DFT results

Crystal; Case; Theory; Remark; Electric quadrupole coupling constant C_Q of the O-17 nucleus [MHz]; Electric field gradient asymmetry parameter
melt-quenched amorphous InGaZnO₄ (quench rate 3 K/ps); "O atom (bonded to 2 In and 1 Zn; 3.53 Å from the defect) at an O vacancy (charge 0; the missing O was bonded to 1 In, 1 Ga and 2 Zn; nearest metals Zn at 1.7 Å, Ga at 1.8 Å, Zn at 2.3 Å, In at 2.4 Å and Zn at 2.9 Å)"; r²SCAN; "such values missed their lab check; a learned potential made the glass"; 4.09; 0.66